DFT results

compound	system	theory	remark	result
amorphous In-Ga-Zn oxide (In:Ga:Zn = 3:1:1)	O atom (bonded to 2 In, 1 Ga and 1 Zn; 3.06 Å from the defect) at an O vacancy (charge +2; the missing O was bonded to 1 In and 2 Ga; nearest metals Ga at 2.0 Å, In at 2.1 Å, Ga at 2.3 Å, Zn at 2.7 Å and In at 3.4 Å)	HSE06 on r²SCAN geometries	such values missed their lab check; a learned potential made the glass	¹⁷O quadrupolar coupling constant C_Q -4.02 MHz
reaction HfH2(g) + e⁻ → HfH⁺(g) + H⁻(g) + e⁻	-	CCSD(T)//ωB97X-D3(BJ)	not checked against measurements	thermodynamic energy threshold E_thr at 0 K 8.97 eV
Rh(111) clean surface	reaction N2H4 → NH2* + NH2* (dissociative adsorption), 0.99 nm² slab cell	rev-vdW-DF2//r²SCAN+rVV10	r2SCAN+rVV10 missed its lab check on barriers; its electronic state is in doubt; r2SCAN+rVV10's magnetism here may be an artefact	transition-state energy relative to the adsorbed state 0.39 eV; ΔE_TS with reactants at infinite separation as reference -1.16 eV; E_a,rev 1.65 eV
pristine AlN (10-10) facet	F atom (in F3Si; bonded to Si; one of 2 alike) of reacted SiF4 (split into F3Si (on Al and N) and F (on Al)), surface coverage 1.08 nm⁻²	HSE06 ΔSCF on r²SCAN+rVV10 geometries	its lab check passed, but had no case like this; other products may be lower	F 1s BE (vs. E_vac of the adsorbate-free surface, one-point calibration to experiment) 692.05 eV
a-Al2O3 with a surface OH coverage of 7.2 per nm²	reaction [C5H7O2]* + Mo(cht)(CO)3 → [C5H7O2]Mo(cht)(CO)2* + CO (Mo(cht)(CO)3 = tricarbonyl(cycloheptatriene)molybdenum) at a full inhibitor layer of acetylacetone (enol) (bound by Hacac + OH* → C5H7O2* + H2O; 3.6 per nm²), lateral cell area: 1.11 nm²	optB88-vdW//r²SCAN+rVV10	not checked against measurements; an unconfirmed saddle; one patch of a glass that a learned potential made; the slab has a lower form	ΔE‡ relative to the separated reactants 0.72 eV; ΔE‡ (from the adsorbed state) 1.57 eV
α-cristobalite SiO2(101) with 4.9 Q3 silanols (single Si-OH) per nm²	reaction O-SiH2I* + NH3 → O-SiH2(NH2)* + HI (co-reactant's ligand exchange; following O-H* + SiH2I2 → O-SiH2I* + HI; the grafted Si is bonded to one O of the surface), 1.63 nm² slab cell	r²SCAN+rVV10	this method missed its lab check on barriers; a lower path may exist; the saddle covers only part of the step	transition-state energy relative to the adsorbed state 0.58 eV; ΔE_TS with reactants at infinite separation as reference -0.12 eV; reverse reaction barrier measured from an intermediate 0.54 eV; overall reaction barrier, maximum energy rise from any state to a subsequent state, including product desorption 0.74 eV
atomic O adsorbed on Si-terminated tetragonal MoSi2(112) precovered with 14.5 O per nm²	simulation cell of 1.24 nm² in the surface plane	rev-vdW-DF2	the surface itself rearranges; the layer has a lower arrangement that the search missed; may include a further rebuilding of the surface	shortest O–Si bond length between adsorbate and surface 1.66 Å; shortest O–Mo bond length between adsorbate and surface 2.27 Å
0.25 ML O(fcc)/Ir(111)-(2×2)	C atom (bonded to 3 H and N; one of 6 alike) of intact adsorbed SiH(NMe2)3, surface coverage 0.98 nm⁻²	r²SCAN+rVV10	at best metastable, as a reacted form is lower	shortest C–H bond length 1.09 Å; maximum C–H bond length 1.10 Å; d(C–N) 1.45 Å; z coordinate relative to the highest non-hydrogen atom of the slab without adsorbate 2.2 Å
tungsten disilicide	(1 1 -1) facet, C11b structure, unreconstructed, vicinal to (110), second lowest-energy edge termination in PBEsol at midway chemical potentials, whose least coordinated atom is Si with 5 neighbours, stoichiometric	r²SCAN+rVV10 on rescaled PBEsol geometries	not checked against measurements	vacuum work function 4.6 eV
gaseous SbCl3(OH2)	-	PBE0-D3(BJ)	-	Sb-L bond length (L bound through Cl) 2.358 Å; Sb-L bond length (L bound through O) 2.757 Å; IAO net atomic charge on the central antimony atom 1.11 e; Bader charge of the central Sb atom 1.66 e
a single Mn adatom on Cu(100)	-	r²SCAN+rVV10	-	shortest distance to an Cu atom at the transition state of the lowest-barrier hop 2.40 Å; z_TS − z_top(clean) for the lowest-barrier hop 1.96 Å; Bader charge at the saddle point of the lowest-barrier hop 0.52 e; abs(m_s) of the adatom from Hirshfeld partitioning, saddle point of the lowest-barrier hop 5.01 μ_B
interstitial Cl in amorphous In-Ga-Zn oxide (In:Ga:Zn = 2:1:1)	at a site where it rests at charge -1 as a chloride ion, with Cl bonded to Ga at 2.56 Å, In at 2.62 Å, In at 2.66 Å, Fermi level at the conduction band minimum, against ½Cl2	HSE	a learned potential made the glass; not checked against measurements; one site in one model; includes a lasting rearrangement of the glass	formation energy in charge state -1 0.12 eV
an antiparallel bilayer of WSi2N4 on MoSi2N4 in AbBcBbA CbBaBbC stacking	sites lettered from the bottom, anions in capitals, strained to a common lattice	DFT-LDA	not checked against measurements	vacuum-aligned VBM (upper-side vacuum) -5.357 eV; energy of the conduction band bottom with the top-side vacuum level set to zero -3.826 eV
CoCp(CO) adsorbed on Co(0001)	-	r²SCAN+rVV10//rev-vdW-DF2	the same calculation in rev-vdW-DF2 missed its lab check	formation energy taking Co(s), CH4(g), H2O(g) and H2(g) as the reference states 6.99 eV
second transition state in the aqueous cleavage of the Ge-Cl bond of Ge(OH)3-Cl by H2O2 (keeping its O-O bond)	3 further explicit waters, etchant at 1 mol/L, associative path; at this point: Ge-Cl breaks	ωB97M-V/SMD//B3LYP-D4	-	Wiberg bond index of the Ge–Cl bond to the leaving group 0.25; IAO net charge q(Ge) of the central atom 1.69 e; charge of the departing Cl atom in the intrinsic atomic orbital basis -0.66 e
amorphous indium gallium zinc oxide with an atomic ratio of In:Ga:Zn = 2:2:1	O atom (bonded to 1 In and 2 Ga; 3.79 Å from the defect) at interstitial H (charge +1; as a hydroxyl; nearest metals Ga at 2.4 Å, In at 2.5 Å, Ga at 2.7 Å, Ga at 2.8 Å and In at 3.2 Å)	LAK on r²SCAN geometries	such values missed their lab check; a learned potential made the glass	¹⁷O quadrupolar coupling constant C_Q 4.92 MHz